Calculations on NaICl4 (P4/mcc, No. 124) with DFT-r2SCAN yield a ΔHf of -0.82 eV per atom.